{"compound": "ScSeO", "space_group": "P-1", "method": "GGA-PBEsol", "energy of formation [eV/atom]": -2.33}
{"compound": "orthorhombic HgCd2S3", "space_group": "Imm2, orthorhombic", "method": "PBEsol+D3", "remark": "doubtful: it includes the strain energy of another functional's geometry", "energy of formation [eV/atom]": -0.53}
{"compound": "tetragonal Nb2CaSrO6", "space_group": "I-42m, tetragonal", "method": "r²SCAN", "energy of formation [eV/atom]": -3.10}
{"compound": "BaB2GeO6", "space_group": "R-3", "method": "SevenNet-l3i5 (machine-learned potential)", "energy of formation [eV/atom]": -2.37}
{"compound": "orthorhombic BiAu2Cs4P", "space_group": "Amm2, orthorhombic", "method": "GGA-PBEsol", "energy of formation [eV/atom]": -0.45}
{"compound": "cubic In4Ni4Co4Zr3Hf", "space_group": "P-43m, cubic", "method": "r²SCAN", "energy of formation [eV/atom]": -0.39}
{"compound": "rhombohedral Al2Ga2As3Sb", "space_group": "R3m, rhombohedral", "method": "HSE", "remark": "doubtful: it includes the strain energy of another functional's geometry", "energy of formation [eV/atom]": -0.44}
{"compound": "orthorhombic Ga2Co2Tl2O9", "space_group": "Pbam, orthorhombic", "method": "PBE+U", "energy of formation [eV/atom]": -1.44}